Computed values

Calculations on Mo in place of one Cu atom in the top plane of the Cu(110) surface with RPBE on rescaled rev-vdW-DF2 geometries (remark: the same calculation in rev-vdW-DF2 missed its lab check on pure metals; magnetic, but relaxed without spin) yield an E_f(Mo_Cu) with respect to solid Mo and Cu of 2.72 eV and an energy of segregation from the corresponding site 3.7 Å deep to this site (negative if favorable) of 0.99 eV.
With CCSD(T)//ωB97X-D3(BJ), we obtain for the gas-phase dissociative ionization e⁻ + BMe2(AsH3) → BMe(AsH3) + CH3⁺ + 2 e⁻ (remark: not checked against measurements; a ground state's spin is unsure; the neutral has a lower form) a thermochemical threshold Eth(0 K) of 13.31 eV.
With optB88-vdW//rev-vdW-DF2, we obtain for CF3CHO adsorbed on Rh(211) (remark: the same calculation in rev-vdW-DF2 missed its lab check on binding energies) an adsorption Gibbs free energy ΔG_ads(T, p) at T = 200 °C and p = 10 Pa, harmonic approximation of -0.27 eV, an adsorption Gibbs free energy ΔG_ads(T, p) at T = 300 °C and p = 10 Pa, harmonic approximation of 0.00 eV and an adsorption Gibbs free energy ΔG_ads(T, p) at T = 400 °C and p = 10 Pa, harmonic approximation of 0.28 eV.
Calculations on the recoil ejection of H from the surface of β-Si3N4(0001) with 6.0 Cl and 6.0 NH per nm² (kick along the outward normal to the H atom, which has 1 H-N bond to the surface and lies 1.01 Å below the highest atom, 1.50 nm² cell at 0 K, one trajectory after a recoil of 5.4 eV) with r2SCAN molecular dynamics yield a pull-back force on H at 43.84 fs of 0.01 eV/Å.
With RPBE//rev-vdW-DF2, we obtain for the reaction AlCpCl2* → AlCl2* + (Cp)* on Al-terminated RuAl(100) (remark: this method puts whole depositions too far uphill) a reaction energy relative to isolated adsorbed species, without coadsorbate interactions of 0.28 eV.
Calculations on solute Ag atoms in Zr (P63/mmc) with optB86b-vdW on r2SCAN geometries (remark: the same calculation in r2SCAN missed its lab check on differences between solutes) yield an equilibrium vacancy-mechanism diffusion activation energy Q, measured from its lowest-energy site of 2.90 eV.
Calculations on an Al interstitial in AlZr3 (Pm-3m) with r2SCAN + defect scattering theory (remark: not checked against measurements; a host atom left its site as it relaxed; another form has nearly the same energy) yield a residual resistivity increase per at.% of defects, dilute limit of 49.4 μΩ cm per at.%.
Calculations on the reaction Al(N(CH3)2)2* + TiF4* → Al(N(CH3)2)2F* + TiF3* on Al-terminated Al3Ti(110) with rev-vdW-DF2 yield a transition-state Ti–F bond length for the bond being broken of 2.60 angstrom, a length of the forming Al-F bond in the transition state of 2.20 angstrom, a ν_imag of the transition state (magnitude, slab frozen) of 173 cm-1, a net Bader charge of the adsorbate at the transition state of -2.76 e and a ΔZPE‡ (forward) of -0.01 eV.
With RPBE//r2SCAN+rVV10, we obtain for the reaction Si2H6(g) + H* → SiH3* + SiH4(g) (exchange with a surface group; the two bonds swap partners) at a surface Ge atom on hydrogen-passivated germanium (001) surface with 2×1 periodicity (surface supercell of 2.56 nm²) (remark: not checked against measurements) an Ea from the adsorbed state of 2.08 eV, a transition state energy with respect to the isolated reactants of 2.45 eV, an energy barrier of the reverse surface reaction, from adsorbed products of 2.48 eV and an overall energy barrier including desorption (largest rise from any state to a later one) of 2.45 eV.
Calculations on the process (CH2SiH3)2(g) + e⁻ → SiH3CH2CH2SiH2(g) + H⁺(g) + 2e⁻ (parent molecule: 1,4-disilabutane) with ωB97M-V//ωB97X-D3(BJ) (remark: not checked against measurements) yield a thermochemical threshold Eth(0 K) of 17.40 eV.
Calculations on the gas-phase dissociative electron attachment e⁻ + SiClBr → SiBr⁻ + Cl with B2GP-PLYP-D3(BJ)//ωB97X-D3(BJ) (remark: not checked against measurements) yield a thermochemical threshold Eth(0 K) of 3.04 eV.
With r²SCAN, we obtain for a Zn atom (neighbours O at 1.92, 1.95, 1.96 and 2.03 Å; nearest metal Zn at 2.87 Å; 4.13 Å from the defect) at an O vacancy (charge +1; the missing O was bonded to 1 In and 2 Zn; nearest metals Zn at 1.5 Å, In at 2.0 Å, Zn at 2.6 Å, Zn at 3.3 Å and Zn at 3.4 Å) in amorphous phase of In-Ga-Zn-O with 2:1:3 cation stoichiometry (remark: not checked against measurements; a learned potential made the glass; it may ionize in a larger cell; the isotropic part lacks core polarization; this form is never the stable one in HSE06) an isotropic value of the ⁶⁷Zn hyperfine A tensor of 28.9 MHz, a principal ⁶⁷Zn hyperfine coupling constant of smallest magnitude of 26.7 MHz, an intermediate-magnitude ⁶⁷Zn A-tensor principal component of 27.8 MHz and a largest-magnitude principal component of the zinc-67 hyperfine interaction of 32.2 MHz.
Calculations on *CH3C(O)CC(CH)O + *O → *CH2C(O)CC(CH)O + *OH on Mo(110) with optB88-vdW//rev-vdW-DF2 (remark: the same calculation in rev-vdW-DF2 missed its lab check) yield an activation barrier from reactants adsorbed at infinite separation of 1.61 eV.
With r2SCAN+rVV10, we obtain for the reaction O-H* + Hf(NMe2)4 → O-Hf(NMe2)3* + HNMe2 (Hf(NMe2)4 = tetrakis(dimethylamido)hafnium) at a full inhibitor layer of ethanol (bound by EtOH + OH* → C2H5O* + H2O; 4.5 per nm²), less one molecule per cell, on hydroxylated m-ZrO2(-111) with 4.5 bridging OH/nm² (supercell area of 1.33 nm²) (remark: not checked against measurements) a TS energy relative to separated reactants of -1.04 eV, an activation barrier relative to the adsorbed state of 0.05 eV, a transition-state energy difference between the inhibited and uninhibited surfaces (inhibited − uninhibited, each at its best site) of 1.44 eV, a reaction energy with the products still adsorbed, referenced to the separated reactants of -2.06 eV and a reaction energy from the separated reactants to the separated products of -1.26 eV.
With LAK with a full core hole on r2SCAN geometries, we obtain for an O atom (of a hydroxyl; neighbours Ga at 1.89 Å (which has 5 O), In at 2.08 Å (5 O); H at 1.013 Å; 1.01 Å from the defect) at interstitial H (charge +1; as a hydroxyl; nearest metals Ga at 2.5 Å, In at 2.6 Å, In at 2.7 Å, In at 2.9 Å and Ga at 2.9 Å) in amorphous InGaZnO4 (a-InGaZnO4) (broadened by 1 eV, energy scale aligned to the experimental peak of ZnO) (remark: not checked against measurements; a learned potential made the glass; includes a lasting rearrangement of the glass) a peak absorption cross section at the oxygen K edge (1st peak out of 3) of 0.84 Mb, an O K-edge XAS intensity at the top of peak 2 of 3 (as a cross section) of 1.12 Mb and a maximum cross-section of the 3rd of 3 peaks in the O K-edge absorption spectrum of 0.45 Mb.
With HSE06 on r2SCAN geometries, we obtain for an O atom (bonded to 1 In, 1 Ga and 1 Zn; 3.50 Å from the defect) at interstitial H (charge -1; as a hydroxyl; nearest metals Ga at 2.4 Å, Zn at 2.6 Å, Zn at 2.6 Å, In at 2.8 Å and Ga at 2.9 Å) in amorphous phase of In-Ga-Zn-O with 2:2:1 cation stoichiometry (remark: such values missed their lab check; a learned potential made the glass; it may ionize in a larger cell; metals trap two of the electrons, and in HSE06 such forms are almost never as stable as charge +1) a NQCC C_Q for ¹⁷O of 5.33 MHz.